Calculated properties

Crystal; Space group; Case; Theory; Remark; Result
TlAgNa₂F₆; R3, No. 146; In_Tl center, 1 in 4; HSE06; doubtful: it includes the strain energy of another functional's geometry; ΔE_sub -3.16 eV
ZnMgSeTe; R3m, No. 160; Sb_Se center, 1 in 7; r2SCAN; -; "computed largest gap near E_F 1.583 eV; computed ε(lowest unoccupied) − ε(highest occupied) 0.382 eV"